Calculated properties

LAK on r2SCAN geometries run on 4H-SiC (P63mc) with N on 1.56% of the Si sites (7.6×10²⁰ cm⁻³), periodic array of neutral dopants, site beside 4 C (quasi-cubic), at the undoped r2SCAN lattice, site symmetry m, no spin-orbit coupling (remark: not checked against measurements; another form is close in energy, and other methods may prefer it) finished: majority-spin energy shift due to doping of the lowest-lying state of the split conduction band bottom = -0.134 eV, lowest majority-spin CBM sublevel spectral weight = 20 %, energy shift upon doping of the second-lowest majority-spin level of the split conduction band minimum = 0.038 eV, spectral weight of the second-lowest level into which the conduction band edge splits (majority spin) = 64 %, shift on doping of the third-lowest level into which the conduction band edge splits (majority spin) = 0.124 eV, spectral weight of the third-lowest level into which the conduction band edge splits (majority spin) = 9 %
HSE06-D3(BJ)//r2SCAN+rVV10 run on amorphous SiO2 with 4.1 OH per nm², reaction O-H* + AlCl3 → O-AlCl2* + HCl (first ligand exchange), 1.45 nm² cell (remark: not checked against measurements; one patch of a glass that a learned potential made) finished: adsorption energy before reaction, E(adsorbed) − E(separated) = -1.93 eV, energy change on going from the separated reactants to the separated products = -0.93 eV, reaction energy at the most stable site found, from separated reactants to separated products = -1.36 eV, pre-desorption reaction energy, from separated reactants to adsorbed products = -1.22 eV, desorption energy of the gas-phase product = 0.29 eV
PBEsol ΔSCF on r2SCAN+rVV10 geometries run on pristine ruthenium (0001) substrate, Cl atom (bonded to Hf) of intact adsorbed HfCl4, coverage 0.99 per nm² (remark: its lab check passed, but had no case like this) finished: binding energy of the Cl 2p3/2 photoemission line (zero at the Fermi level, calibrated using one measured line) = 198.27 eV
transition-state theory on HSE06-D3(BJ)//r2SCAN+rVV10 run on slab of Ge(111) whose top-layer atoms are each capped with one H, etch step (*Ge)3GeH + H2O(g) + H2O(g) → (*Ge)3Ge(OH) + H2(g) + H2O(g) (H2O replacing H, with a second H2O as the proton's relay), 1.25 nm² cell (remark: r2SCAN+rVV10 missed its lab check on barriers) finished: log10 of the rate constant in s⁻¹ for passage from the adsorbed state through the TS at 25 °C = -16.2, log10 of the rate constant in s⁻¹ for passage from the adsorbed state through the TS at 250 °C = -5.0, log10 of the rate constant in s⁻¹ for passage from the adsorbed state through the TS at 600 °C = 0.8
optB88-vdW//r2SCAN+rVV10 run on clean TiN(100) surface, reaction [C4H4N]* + MoO2Cl2 → Cl* + [C4H4N]MoO2Cl* at a full inhibitor layer of pyrrole (bound by pyrrole → C4H4N* + ½ H2; 3.9 per nm²), 1.78 nm² cell (remark: not checked against measurements; its electronic state is in doubt; other bonds change too) finished: ETS − E(separated reactants) = -1.32 eV, activation energy from the adsorbed state = 0.65 eV
r2SCAN+rVV10//rev-vdW-DF2 run on reaction Co(iPr-amd)2(g) + AlH3(N(CH3)3)(g) → CoAl(s) + 2 CH3CN(g) + 6 C2H4(g) + 3 HCN(g) + 13/2 H2(g), iPr-amd: N,N'-diisopropylacetamidinate (remark: this method missed its lab check, putting depositions too far uphill) finished: ΔE_rxn (electronic) = 13.54 eV, Gibbs free energy of reaction at 200 °C and 1 bar partial pressure of each gas = 0.51 eV, Gibbs free energy of reaction at 300 °C and 1 bar partial pressure of each gas = -1.79 eV, Gibbs free energy of reaction at 400 °C and 1 bar partial pressure of each gas = -4.09 eV
DFT-PBEsol run on Hf4NiP (P4/mcc), r2SCAN structure finished: ρλ along the a axis at constant λ = 20.8 ×10⁻¹⁶ Ω m², ρ₀λ product along c (constant mean free path approximation) = 12.9 ×10⁻¹⁶ Ω m², ρ·λ (constant-MFP model, with ρ taken as 3/Tr σ) = 17.3 ×10⁻¹⁶ Ω m²
HSE06//r2SCAN+rVV10 run on initially clean α-Al2O3(0001) surface with 5.1 O atoms per nm² each replaced by 2 F, 1.37 nm² cell finished: highest occupied energy level in the top half of the slab with respect to vacuum = -9.15 eV, lowest unoccupied state in the upper half of the slab, referenced to the vacuum level = -2.01 eV
DFT-r2SCAN run on osmium (Os) (P63/mmc), substitutional ruthenium finished: Ru Bader charge = 0.11 e, μ(Ru) = 0.0 Bohr magnetons, Ω_rel = -0.5 Å^3, nearest Ru–Os separation = 2.67 Å
DFT-r2SCAN run on amorphous multicomponent oxide with In, Ga and Zn cations in a mole ratio of 2:1:1, In atom (bonded to 5 O at 2.03 to 2.39 Å), defect-free, quenched sample 6 (remark: such values missed their lab check, which had only other elements; a learned potential made the glass) finished: indium-115 quadrupolar coupling C_Q = 182 MHz, asymmetry parameter of the nuclear quadrupole interaction = 0.62
r2SCAN+rVV10 run on wurtzite AlN with Mg on 16.7% of the cation sites and Zr on 16.7% of the cation sites, (0001) film at +1% biaxial strain, one quasi-random Al32Mg8Zr8N48 cell, single domain finished: clamped-ion piezoelectric stress constant e33 = -0.41 C m⁻², internal-strain term of e33 = 3.10 C m⁻², elastic constant C33 without internal-strain relaxation = 373 GPa
ωB97M-V//ωB97X-D3(BJ) run on gas-phase dissociative electron attachment e⁻ + MoCl3(OiPr) → MoCl3⁻ + OiPr (remark: not checked against measurements) finished: thermochemical threshold at 0 K = 0.82 eV
r2SCAN-D4//ωB97X-D3(BJ) run on process BCl2I(g) + e⁻ → BClI(g) + Cl⁺(g) + 2e⁻ (remark: not checked against measurements) finished: thermochemical threshold at 0 K = 17.89 eV
transition-state theory on rev-vdW-DF2//r2SCAN+rVV10 run on amorphous Si3N4 with 4.3 NH2 and 4.3 NH per 100 Å² of surface, tetrakis(ethylmethylamido)hafnium adsorbed on a full inhibitor layer of butanal (bound by butanal → C4H8O*; 0.9 per nm²), 1.16 nm² cell, gas at 10 Pa (remark: not checked against measurements; crowded by its periodic images; one patch of a glass that a learned potential made; the slab has a lower form; with estimated vibrations) finished: log10 θeq of the intact molecule at 250 °C, neglecting reactions = -6.1
rev-vdW-DF2 run on cyclo[CH(CH3)CH2CH2CH2CH2] adsorbed on Pt(111) (remark: this method missed its lab check) finished: adsorbate binding energy (negative = attractive) = -0.78 eV, reaction energy of formation from gaseous CH4 and gaseous H2 = 3.22 eV
PBEsol + transition-state theory with r2SCAN vibrations run on titanium disilicide (TiSi2) (Cmcm), 0.2 at.% excess Si (remark: the same calculation in r2SCAN missed its lab check on diffusion in compounds; leaves out a mechanism that could be faster; a lower path may exist) finished: activation energy for net-transport (not tracer) diffusion of Ti along the b axis at 300 °C = 4.75 eV, log10 of the mass-transport (non-tracer) diffusion coefficient of Ti along the b axis in cm²/s at 100 °C = -63.3, log10 of the mass-transport (non-tracer) diffusion coefficient of Ti along the b axis in cm²/s at 300 °C = -40.9, log10 of the mass-transport (non-tracer) diffusion coefficient of Ti along the b axis in cm²/s at 400 °C = -34.7
DFT-r2SCAN run on Se-doped InGaZnO4 (R3m, 6.25% of O sites substituted, 3.1×10²¹ cm⁻³), crystal with Ga and Zn in separate layers, periodic array of neutral dopants, site beside 1 Ga and 3 Zn, at the undoped r2SCAN lattice, site symmetry 3m, no spin-orbit coupling (remark: not checked against measurements; another form is close in energy, and other methods may prefer it) finished: computed Eg between filled and empty bands (doped supercell, sampled k-points) = 1.201 eV
B2GP-PLYP-D3(BJ)//ωB97X-D3(BJ) run on the gas-phase dissociative electron attachment e⁻ + Zn(SiMe3)2 → Zn(SiMe3)⁻ + SiMe3 (remark: not checked against measurements) finished: thermochemical threshold at 0 K = 1.88 eV
HSE06 on r2SCAN geometries (VASP) run on gallium arsenide (GaAs) (F-43m), substitutional Mg solute on the Ga site at a coherent (111) twin boundary, a rotation twin, charge -1 (remark: not checked against measurements; uncertain by about 0.005 eV from the potential step across the fault) finished: dopant segregation energy at the site closest to the fault plane, taken from the side of the polar fault with the lower dopant energy, negative values meaning segregation is favored = -0.023 eV
DFT-r2SCAN run on (Zn, Ti) co-doped layered hexagonal GaN with 25% Zn and 25% Ti on the cation sites, layers held flat, stress-free, one quasi-random Ga24Zn12Ti12N48 cell (remark: not checked against measurements) finished: cell parameter a = 3.374 Å, lattice parameter c = 4.575 Å
DFT-r2SCAN run on amorphous InGaZnO4, O atom (bonded to 3 In and 1 Zn; 3.66 Å from the defect) at an O vacancy (charge 0; the missing O was bonded to 1 In and 3 Zn; nearest metals In at 1.5 Å, Zn at 2.0 Å, Zn at 2.1 Å, Zn at 2.2 Å and Ga at 3.9 Å) (remark: such values missed their lab check; a learned potential made the glass) finished: NQCC C_Q for ¹⁷O = 2.54 MHz, asymmetry parameter of the nuclear quadrupole interaction = 0.37
CCSD(T)//ωB97X-D3(BJ) run on MoBr(CO)2⁺ formation from gas-phase MoBr2(CO)2 (e⁻ + MoBr2(CO)2 → MoBr(CO)2⁺ + Br + 2e⁻) (remark: not checked against measurements; a ground state's spin is unsure) finished: thermochemical threshold at 0 K = 11.26 eV
DFT-r2SCAN run on Si3Ge (P-4m2) with B on 4.17% of the Si sites (1.5×10²¹ cm⁻³), ordered alloy, periodic array of neutral dopants, site beside 4 Si, at the undoped r2SCAN lattice, site symmetry -42m (remark: not checked against measurements; another form is close in energy, and other methods may prefer it) finished: ⟨dNN⟩ around B = 2.098 Å, displacement of the B atom from its ideal lattice site = 0.00 Å, average bond length of the replaced host atom before doping = 2.362 Å, direction-averaged linear strain of the lattice at zero stress = -0.909 %, fractional change in the c lattice constant if the supercell were relaxed = -0.848 %, relative change in lattice parameter perpendicular to c at zero stress = -0.940 %
DFT-r2SCAN run on tantalum nitride (TaN) (P-6m2), WC-type structure, in shear on (11-22) along [11-2-3], other stresses relaxed finished: τ_true at shear strain γ = 1.4% = 4.15 GPa, τ_true at shear strain γ = 3.5% = 10.3 GPa, τ_true at shear strain γ = 7% = 20.3 GPa, τ_true at shear strain γ = 10.5% = 29.6 GPa, τ_true at shear strain γ = 14% = 37.9 GPa, τ_true at shear strain γ = 17.5% = 44.7 GPa